Formula & Symmetry & Case & Method & Remark & Result \\
\hline
pair of neutral Nb and Ta atoms in vacuum & - & pair energy minus the sum of the isolated-atom energies, lowest state found & scalar-relativistic ωB97M-V & not checked against measurements; lacks spin-orbit coupling, which matters here & interatomic potential energy U(r) at r = 1.8 Å -0.572 eV; interatomic potential energy U(r) at r = 2 Å -2.687 eV \\
hydroxylated cubic bixbyite In2O3(111) (3.4 bridging OH/nm²) & - & surface In atom (bonded to 5 O; 1.5 Å below the adsorbate-free surface's top heavy atom) beside the adsorbed product of the step OH* + aniline → NHPh* + H2O, 0.56 nm⁻² coverage & HSE06 ΔSCF on r²SCAN+rVV10 geometries & its calibration, in a metal, may not carry over; the product may have lower forms & In 3d5/2 core-level binding energy (CLBE, from the surface's pre-adsorption vacuum level, aligned to one measured peak) 448.55 eV \\
initially bare Si(100), with buckled dimers (p(2×2)), after adsorbing 3.4 Br per nm² & - & reaction HBr(g) → Br(surface) + 1/2 H2(g), 1.18 nm² cell & RPBE//r²SCAN+rVV10 & r2SCAN+rVV10 missed its lab check on metals & average reaction energy from zero to this coverage -1.51 eV \\
4H-SiC & P63mc & vacancy of Si, 4H polytype, charge -4, on the Si site with 4 C at 1.88 to 1.89 Å & r²SCAN & such values missed their lab check & initial-state C 1s core-level binding energy shift relative to the pristine crystal, averaged over 3 atoms at 2.1 Å from the defect center (lower value of 2 inequivalent site types at that distance) -3.25 eV; initial-state C 1s core-level binding energy shift relative to the pristine crystal for an atom 2.1 Å from the defect center (higher value of 2 inequivalent site types at that distance) -3.07 eV \\
low-density amorphous InGaZnO4 (4.75 g/cm³) & - & Ga atom (bonded to 4 O at 1.82 to 1.88 Å), sample 1, generated by quenching, no defect introduced & r²SCAN with semicore states & such values missed their lab check; a learned potential made the glass & ⁷¹Ga quadrupole coupling C_Q (eQV_zz/h) -14.8 MHz \\
α-alumina & - & vacancy–germanium complex (V_Al–Ge_Al), charge -1, spin 1/2, about C1 symmetry, nucleus: Al with 6 O at 1.86 to 1.94 Å, 1.89 Å from the atom with the most spin & PBEsol on HSE06 geometries & the isotropic part lacks core polarization & isotropic ²⁷Al HFCC -15.4 MHz; ²⁷Al dipolar hyperfine coupling b (A∥ = a_iso + 2b) 0.75 MHz \\
monoclinic HZO (HfZrO4) & Pc & hydrogen–lanthanum complex (H_i–La_Hf), polar orthorhombic phase, Hf and Zr in alternate (001) planes, charge 0, C1 symmetry, local vibrational mode: the highest of 2, mainly a stretch of O-H & PBEsol at r²SCAN's lattice & - & harmonic vibrational wavenumber 3353 1/cm \\
gas-phase protolysis Ni(CH2CHCH2)Cp + CH3OH → Ni(CH2CHCH2)(CH3O) + CpH & - & - & transition-state theory with Eckart tunneling on ωB97M-V//ωB97X-D3(BJ) & this method missed its lab check on rates & log10 per-collision reaction probability (HPL, 100 °C) -18.0; log10 per-collision reaction probability (HPL, 200 °C) -14.8; log10 per-collision reaction probability (HPL, 300 °C) -13.1; log10 per-collision reaction probability (HPL, 400 °C) -11.9 \\
gaseous TiCl3(O2CH) & - & name: trichloro(formato)titanium & ωB97X-D3(BJ) & - & min ∠Cl-Ti-O 90 deg; maximum Cl-Ti-O angle 153 deg; O–Ti–O valence angle 63 deg \\
cubic tungsten (W) & Im-3m & Cl at a vacancy trap site, vacancies in thermal equilibrium, HCl and H2 partial pressures of 1 bar each, neglecting compound formation & RPBE on rescaled r²SCAN geometries & not checked against measurements & common logarithm of the equilibrium Cl-to-host atom ratio in solid solution at 100 °C -77.7; common logarithm of the equilibrium Cl-to-host atom ratio in solid solution at 400 °C -44.8; common logarithm of the equilibrium Cl-to-host atom ratio in solid solution at 800 °C -29.5 \\
gaseous SbO(OH) & - & name: hydroxooxoantimony & ωB97M-V//ωB97X-D3(BJ) & - & energy of the optimised cation relative to the vertically ionised molecule -0.34 eV; anion relaxation energy (E_relaxed − E_neutral geometry) -0.19 eV \\
isolated Nb atom on defective free-standing ML 1H-WS2 (one V_S, upper S sublayer) & - & - & HSE06+rVV10 on r²SCAN+rVV10 geometries & not checked against measurements; from below, a trap on the path costs more to leave & Eb(top→bottom) through the sheet, referenced to the landing site 4.96 eV; Ea for penetration of the sheet from below, from the landing site 1.94 eV \\
gaseous SnClI3 & - & name: chlorotriiodotin & binary-encounter-Bethe (BEB) theory on Hartree-Fock orbitals with an ωB97M-V threshold & not checked against measurements & total electron-impact ionization cross section at 70 eV 20.8 Å²; total electron-impact ionization cross section at 100 eV 19.1 Å²; total electron-impact ionization cross section at 200 eV 13.9 Å²; total electron-impact ionization cross section at 500 eV 7.66 Å²; total electron-impact ionization cross section at 1000 eV 4.52 Å² \\
hcp Ru (33-62)[1-100] symmetric tilt grain boundary & - & - & RPBE & not checked against measurements & work of separation of the interface 4.43 J/m² \\
amorphous HfO2 with 6.7 OH per nm² & - & Cl atom (bonded to Hf of the surface; accepting an H bond from O) of reacted SOCl2 (split into ClO2S (with O from the slab, on Hf) and Cl (on Hf)), coverage 0.84 per nm² & HSE06 ΔSCF on r²SCAN+rVV10 geometries & not checked against measurements; one small patch, and a learned potential made the glass; other products may be lower & Cl 2p3/2 binding energy minus that of Cl bonded to S in gaseous SOCl2 -4.50 eV \\
amorphous SiBCN (hydrogen content 8 at.%, cell composition Si28B24N54C8H10) & - & one CO2 molecule, energetically preferred site in one glass model, centered 2.78 Å from the nearest atom of the unperturbed network, closest approach O–H at 2.20 Å, guest at rest & r²SCAN+rVV10 & the glass is a bond-switching model; for the intact gas, which may also react with the glass & harmonic wavenumber ν̃ of the 7th highest guest mode in a rigid glass matrix 120 1/cm; harmonic wavenumber ν̃ of the 8th highest guest mode in a rigid glass matrix 80 1/cm; harmonic wavenumber ν̃ of the 9th highest guest mode in a rigid glass matrix 70 1/cm \\
Co_i (intralayer) in free-standing monolayer 2H-MoSe2 & - & - & r²SCAN+rVV10 with spin–orbit coupling & the same atoms are lower as another defect; such values missed their lab check & ε(1+/0) − Ev -0.06 eV; Ec − ε(1+/0) 1.52 eV; (+1/0) charge transition level relative to the vacuum level -5.54 eV; ε(0/1-) − Ev 0.97 eV; Ec − ε(0/1-) 0.49 eV; (0/-1) charge transition level relative to the vacuum level -4.51 eV \\
gas-phase reaction GaBr3(NH2Me) → GaBr3 + MeNH2 & - & - & PBE0-D3(BJ) & - & d_reactant(Ga-N), leaving ligand 2.055 Å; cumulative Wiberg-Mayer bond order of the leaving ligand to the remaining fragment 0.45; relaxed force constant of the bond that breaks 128 N/m; net Bader charge on the leaving group in the reactant 0.16 e; electronic dissociation energy to unrelaxed fragments 176 kJ/mol \\
amorphous indium gallium zinc oxide with an atomic ratio of In:Ga:Zn = 5:1:6 & - & O atom (neighbours Ga at 1.89 Å (which has 4 O), Zn at 1.90 Å (4 O), In at 2.17 Å (4 O), In at 2.36 Å (6 O); 2.44 Å from the defect) at interstitial H (charge -1; as H on metal; nearest metals Zn at 1.9 Å, In at 2.0 Å, In at 2.2 Å, Zn at 3.2 Å and Ga at 3.3 Å) & r²SCAN & such values missed their lab check; a learned potential made the glass; usually not the lowest form at this charge & ¹⁷O quadrupolar coupling constant C_Q 3.08 MHz; EFG asymmetry parameter η 0.19 \\
amorphous Si3N4 with 4.3 NH2 and 4.3 NH per 100 Å² of surface & - & H2O adsorbed on a full inhibitor layer of HCOOH (bound by HCOOH + NH2* → CHO2* + NH3; 4.3 per nm²), A = 1.16 nm² per cell & transition-state theory on ωB97M-V//r²SCAN+rVV10 & r2SCAN+rVV10 missed its lab check on layers' densities and losses; one patch of a glass that a learned potential made; the slab has a lower form & Arrhenius activation energy of molecular desorption at 250 °C 0.43 eV; log10(k_des/s⁻¹) for molecular desorption at 150 °C 10.5; log10(k_des/s⁻¹) for molecular desorption at 250 °C 11.5; log10(k_des/s⁻¹) for molecular desorption at 350 °C 12.1; log10(k_des/s⁻¹) for molecular desorption at 450 °C 12.5 \\
gaseous SnBrI3⁺ & - & doublet, cation of: bromotriiodotin & ωB97X-D3(BJ) & - & largest I–Sn–I bond angle 116 deg \\
surface reaction NH3(ads) + O(ads) → NH2(ads) + OH(ads) on Ir(211) & - & - & harmonic transition-state theory on optB88-vdW//rev-vdW-DF2 & the same calculation in rev-vdW-DF2 missed its lab check on barriers; the barrier may be too low, as DFT didn't follow the whole path & 200 °C forward rate constant per site at unit coverages, log10(k/s⁻¹) 4.9; 300 °C forward rate constant per site at unit coverages, log10(k/s⁻¹) 6.2; 400 °C forward rate constant per site at unit coverages, log10(k/s⁻¹) 7.1; log10 of the reverse reaction rate per site in s⁻¹ at unit coverages and 300 °C 4.0 \\
missing O atom near the interface of amorphous HfO2 with amorphous In3GaZn2O8 & - & at a depth of 0.4 Å in amorphous HfO2 from interface 1, with 2 Hf, 1 In and 1 Zn nearest neighbors & r²SCAN & one site in one model; a metastable level in HSE06; the same calculation in HSE06 missed its lab check & defect level (+1/0) above EV of a-In3GaZn2O8 0.88 eV \\
cubic cobalt monosilicide (CoSi) & P213 & Co lattice sites left vacant at random, 12.0 defects per 100 lattice sites, i.e. 24% of the Co sublattice & PBEsol & - & volumetric mass density 5.95 g/cc; volumetric strain with respect to the ideal crystal with an equal number of sites (error bar of at least 0.5 percentage points) -3.5 % \\
added Mn atom in a-SiO2 & - & defect charge +2, EF at mid-gap, mean over cells (lowest-energy site in each) & r²SCAN+rVV10 on r²SCAN geometries & not checked against measurements; a learned potential made the glass & heat of solution relative to bulk Mn 1.91 eV; solution energy relative to an isolated Mn atom -1.54 eV \\
amorphous SiO2 surface with OH at an areal density of 4.1 nm⁻² & - & Cl atom (in AlCl2; bonded to Al; accepting 2 H bonds from O) of the adsorbed product of the step O-H* + AlCl3 → O-AlCl2* + HCl, 0.69 nm⁻² coverage & HSE06 ΔSCF on r²SCAN+rVV10 geometries & not checked against measurements; one small patch, and a learned potential made the glass; the surface is metastable, as it has a lower form; the product may have lower forms & Cl 2p3/2 binding energy minus that of Cl bonded to Al in gaseous AlCl3 -0.98 eV \\
monoclinic (P21/c) Hf0.5Zr0.5O2 with Nb on 12.5% of the cation sites and compensating vacancies on 3.12% of the cation sites & - & stress-free, one quasi-random Zr14Hf13Nb4O64 cell & r²SCAN+rVV10 & not checked against measurements & energy referenced to the polar Pca21 structure -48.7 meV per formula unit \\
slab model of the monoclinic ZrO2 (-101) surface (P21/c, free-standing, 8 cation layers) & - & 1 O replaced by NH on each surface per 35 Å² cell & LDA on r²SCAN+rVV10 geometries & not checked against measurements & surface formation energy (mean of both faces, relative to the crystal and free NH3 and H2O at 0 K) 2.03 J/m²; formation energy relative to bulk monoclinic P21/c and gas-phase NH3 and H2O at 0 K 559.2 meV per cation; ΔE_rxn of the bare slab with NH3, evolving H2O, per O exchanged for NH (negative if exothermic) 1.124 eV \\
EI fragmentation SnH(CF3) + e⁻ → [CF3]⁺ + SnH + 2e⁻ (gas phase) & - & - & r²SCAN-D4//ωB97X-D3(BJ) & not checked against measurements & 0 K thermochemical threshold energy 11.28 eV \\
gas-phase ion-pair formation e⁻ + HfCl(NMe2)3 → Hf(NMe2)3⁺ + Cl⁻ + e⁻ & - & - & B2GP-PLYP-D3(BJ)//ωB97X-D3(BJ) & not checked against measurements & 0 K thermochemical threshold energy 7.38 eV \\
a polycrystalline C54 TiSi2 interconnect line with a 1 nm nonconducting liner & - & trench twice as deep as wide, 295 K, diffuse walls, grain length three times the conductor's width & r²SCAN + a Boltzmann-Landauer line model & not checked against measurements; some of the line model's inputs missed their lab checks & per-length wire resistance in a 12 nm wide trench 1160 Ω/μm \\
uncovered (110) face of molybdenum & - & Hf atom (bonded to 4 I, and to 4 Mo of the surface) of intact adsorbed HfI4, 0.89 nm⁻² coverage & r²SCAN on r²SCAN+rVV10 geometries & partly dissociated, with a bond stretched by over 18% & Hf Bader charge (ground state) 1.27 e; net Bader charge of the core-ionized hafnium atom, core-hole charge included 0.75 e; screening electrons gained by the adsorbate with the core hole (Bader count, which overstates charge transfer) 1.36 \\